Calculations on a randomly substituted solid solution of ScPt0.238Ni0.762Sn (space group P-62m) with r2SCAN yield a mixing enthalpy ΔH_mix of 4.9 meV per atom, an enthalpic interaction parameter of 0.080 eV per shared site, a crystal density of 7.81 g/cm^3 and a (V − V_Vegard)/V_Vegard of 0.3 %.
With r²SCAN+rVV10, we obtain for a (101) slab of orthorhombic BiAsSe (space group Pnma) (Se termination above Bi) a mean of the two principal surface stresses (tension positive) of 0.6 N/m.